First-principles data

Calculations on Bi5 K6 Pr4 (P3̄m1) with the learned potential PET-OMat, at its own relaxed structure and not DFT's yield an equilibrium volume predicted by a machine-learned interatomic potential of 48.76 Å³ per atom, a MLFF-predicted E_form after MLFF relaxation of -0.503 eV atom⁻¹ and an energy relative to competing phases from a machine-learning potential at its own optimized geometries of 95 meV atom⁻¹.

Calculations on Cs2CaSn4 (Cmcm) with the learned potential PET-MAD, at its own relaxed structure and not DFT's yield an equilibrium volume predicted by a machine-learned interatomic potential of 47.71 Å³ per atom, a MLFF-predicted E_form after MLFF relaxation of -0.352 eV atom⁻¹ and an energy relative to competing phases from a machine-learning potential at its own optimized geometries of 137 meV atom⁻¹.

Calculations on GaVMo2O6 (R-3) with the learned potential PET-OMATPES, at its own relaxed structure and not DFT's yield an equilibrium volume predicted by a machine-learned interatomic potential of 10.27 Å³ per atom, a MLFF-predicted E_form after MLFF relaxation of -2.009 eV atom⁻¹ and an energy relative to competing phases from a machine-learning potential at its own optimized geometries of 92 meV atom⁻¹.

With the learned potential PET-MAD, at its own relaxed structure and not DFT's, we obtain for Cl3 Pb1 Rb1 (I4̄m2) an equilibrium volume predicted by a machine-learned interatomic potential of 30.15 Å³ per atom, a MLFF-predicted E_form after MLFF relaxation of -1.692 eV atom⁻¹ and an energy relative to competing phases from a machine-learning potential at its own optimized geometries of 76 meV atom⁻¹.

With the learned potential PET-MAD, at its own relaxed structure and not DFT's, we obtain for As2Te (P-3m1) an equilibrium volume predicted by a machine-learned interatomic potential of 26.64 Å³ per atom, a MLFF-predicted E_form after MLFF relaxation of 0.060 eV atom⁻¹ and an energy relative to competing phases from a machine-learning potential at its own optimized geometries of 64 meV atom⁻¹.

With the learned potential PET-MAD, at its own relaxed structure and not DFT's, we obtain for Mo3 S2 Te4 (P31m) an equilibrium volume predicted by a machine-learned interatomic potential of 24.28 Å³ per atom, a MLFF-predicted E_form after MLFF relaxation of -0.409 eV atom⁻¹ and an energy relative to competing phases from a machine-learning potential at its own optimized geometries of 127 meV atom⁻¹.

Calculations on C3 Cu1 Hg1 K1 N3 (C2/m) with the learned potential PET-MAD, at its own relaxed structure and not DFT's yield an equilibrium volume predicted by a machine-learned interatomic potential of 20.11 Å³ per atom, a MLFF-predicted E_form after MLFF relaxation of 0.104 eV atom⁻¹ and an energy relative to competing phases from a machine-learning potential at its own optimized geometries of 274 meV atom⁻¹.

With the learned potential PET-OMATPES, at its own relaxed structure and not DFT's, we obtain for Ti2FeAs2 (P63/mmc) an equilibrium volume predicted by a machine-learned interatomic potential of 15.17 Å³ per atom, a MLFF-predicted E_form after MLFF relaxation of -0.694 eV atom⁻¹ and an energy relative to competing phases from a machine-learning potential at its own optimized geometries of 152 meV atom⁻¹.

With the learned potential PET-OMATPES, at its own relaxed structure and not DFT's, we obtain for Al3 Hf7 Ni4 (P6₃/mmc) an equilibrium volume predicted by a machine-learned interatomic potential of 17.24 Å³ per atom, a MLFF-predicted E_form after MLFF relaxation of -0.343 eV atom⁻¹ and an energy relative to competing phases from a machine-learning potential at its own optimized geometries of 173 meV atom⁻¹.

Calculations on Cl2 H1 Mn1 Rb1 (P4/mmm) with the learned potential PET-OMATPES, at its own relaxed structure and not DFT's yield an equilibrium volume predicted by a machine-learned interatomic potential of 21.30 Å³ per atom, a MLFF-predicted E_form after MLFF relaxation of -1.367 eV atom⁻¹ and an energy relative to competing phases from a machine-learning potential at its own optimized geometries of 92 meV atom⁻¹.

With the learned potential PET-OMATPES, at its own relaxed structure and not DFT's, we obtain for GaCrIrO6 (P42nm) an equilibrium volume predicted by a machine-learned interatomic potential of 10.10 Å³ per atom, a MLFF-predicted E_form after MLFF relaxation of -1.588 eV atom⁻¹ and an energy relative to competing phases from a machine-learning potential at its own optimized geometries of 18 meV atom⁻¹.

With the learned potential PET-OMat, at its own relaxed structure and not DFT's, we obtain for Cd1 Dy2 Rh1 (Fm3̄m) an equilibrium volume predicted by a machine-learned interatomic potential of 22.80 Å³ per atom, a MLFF-predicted E_form after MLFF relaxation of -0.525 eV atom⁻¹ and an energy relative to competing phases from a machine-learning potential at its own optimized geometries of 93 meV atom⁻¹.

Calculations on Cs4 F12 Ni3 (P2/m) with the learned potential PET-OMATPES, at its own relaxed structure and not DFT's yield an equilibrium volume predicted by a machine-learned interatomic potential of 17.68 Å³ per atom, a MLFF-predicted E_form after MLFF relaxation of -2.531 eV atom⁻¹ and an energy relative to competing phases from a machine-learning potential at its own optimized geometries of 15 meV atom⁻¹.

Calculations on As4 Cs1 Nd1 Rh4 (P4/mmm) with the learned potential PET-OMat, at its own relaxed structure and not DFT's yield an equilibrium volume predicted by a machine-learned interatomic potential of 21.60 Å³ per atom, a MLFF-predicted E_form after MLFF relaxation of -0.705 eV atom⁻¹ and an energy relative to competing phases from a machine-learning potential at its own optimized geometries of 60 meV atom⁻¹.

Calculations on Be1 Lu1 Pt2 Si1 (P4/nmm) with the learned potential PET-MAD, at its own relaxed structure and not DFT's yield an equilibrium volume predicted by a machine-learned interatomic potential of 15.76 Å³ per atom, a MLFF-predicted E_form after MLFF relaxation of -1.006 eV atom⁻¹ and an energy relative to competing phases from a machine-learning potential at its own optimized geometries of 58 meV atom⁻¹.

With the learned potential PET-OMATPES, at its own relaxed structure and not DFT's, we obtain for Cr1 O4 Si1 (P2₁/c) an equilibrium volume predicted by a machine-learned interatomic potential of 8.56 Å³ per atom, a MLFF-predicted E_form after MLFF relaxation of -2.509 eV atom⁻¹ and an energy relative to competing phases from a machine-learning potential at its own optimized geometries of 105 meV atom⁻¹.

With the learned potential PET-MAD, at its own relaxed structure and not DFT's, we obtain for CuCdTi2O6 (I-4m2) an equilibrium volume predicted by a machine-learned interatomic potential of 12.06 Å³ per atom, a MLFF-predicted E_form after MLFF relaxation of -2.291 eV atom⁻¹ and an energy relative to competing phases from a machine-learning potential at its own optimized geometries of 138 meV atom⁻¹.

Calculations on Ca7 Cr2 O10 (C2/m) with the learned potential PET-OMATPES, at its own relaxed structure and not DFT's yield an equilibrium volume predicted by a machine-learned interatomic potential of 12.98 Å³ per atom, a MLFF-predicted E_form after MLFF relaxation of -2.881 eV atom⁻¹ and an energy relative to competing phases from a machine-learning potential at its own optimized geometries of 142 meV atom⁻¹.

Calculations on Ba1 Cr1 O5 Y2 (Immm) with the learned potential PET-OMATPES, at its own relaxed structure and not DFT's yield an equilibrium volume predicted by a machine-learned interatomic potential of 14.07 Å³ per atom, a MLFF-predicted E_form after MLFF relaxation of -3.193 eV atom⁻¹ and an energy relative to competing phases from a machine-learning potential at its own optimized geometries of 107 meV atom⁻¹.

Calculations on Cd1 I3 Rb1 (Pnma) with the learned potential PET-MAD, at its own relaxed structure and not DFT's yield an equilibrium volume predicted by a machine-learned interatomic potential of 39.97 Å³ per atom, a MLFF-predicted E_form after MLFF relaxation of -1.110 eV atom⁻¹ and an energy relative to competing phases from a machine-learning potential at its own optimized geometries of 37 meV atom⁻¹.